Computed values

formula  symmetry  method  result
Ba₃PdGa₃  Cmcm  r2SCAN  DOS at the Fermi level 0.65 per eV per atom
Rb₃Ca₂MgCl₉  P-3m1  HSE06  calculated smallest direct band-gap energy Eg,dir 6.64 eV; calculated band gap including spin-orbit coupling 6.48 eV
Y₂RhSb  P2₁/m  r2SCAN  C46 2.0 GPa
Gd₉Bi₅O₅  P4/n  r2SCAN  net magnetization 0.00 μB/atom
Li₂FeRh₃O₈  R-3m  r2SCAN+U  DOS at the Fermi level 0.46 per eV per atom
ZrTaSn  P4/nmm  r2SCAN  Sn 5p PDOS per atom integrated over occupied states 3.0; centroid of the occupied Sn 5p PDOS (EF = 0) -3.05 eV
CaEu₂YbAs₂O  Immm  r2SCAN  formation energy -1.95 eV per atom
Ca₃Pd₄As₄  Pmmm  r2SCAN  DOS at the Fermi level 0.34 per eV per atom
Ag₄AuIn  C2/m  r2SCAN  imaginary part of the interband dielectric function at 3 eV 5.3; imaginary part of the interband dielectric function at 5 eV 3.5
FeCrGeSe₄  P4₁22  r2SCAN  Ge 4p PDOS per atom integrated over occupied states 2.1; Se 4p PDOS per atom integrated over occupied states 4.6; centroid of the occupied Se 4p PDOS (EF = 0) -3.63 eV
PtO₂  R-3m  r2SCAN+rVV10 shifted to the HSE06 gap  refractive index extrapolated to infinite wavelength 2.64; ε∞ 6.95; n at 589 nm 2.78; birefringence Δn at long wavelengths 0.631; double refraction for 589 nm light 0.716; νd 15
Y2AuIn  Amm2  r2SCAN  zz component of the In electric-field-gradient tensor in its principal axis system 10.1 ×10²¹ V/m²; EFG asymmetry parameter η at the In site 0.31; absolute value of eQV_zz/h at the indium nucleus 188 MHz; In NQR frequency ν_NQR (highest line) 31.1 MHz
YZr₄O₉  P1  r2SCAN  hole effective density of states (Nv) at 300 K 1.5e+20 cm^-3
ordered AgGaTe₀.₅Se₁.₅  C2  r2SCAN+rVV10  bulk modulus B 56 GPa
Y₃Ru₄Ge₁₃  Pm-3n  r2SCAN  mean Y Bader volume 15.1 Å³; mean Ru Bader volume 18.4 Å³; mean Ge Bader volume 18.8 Å³
C₁₁H₁₂N₂O₃S  P-1  r2SCAN+rVV10  CBM effective mass 18.00 m_0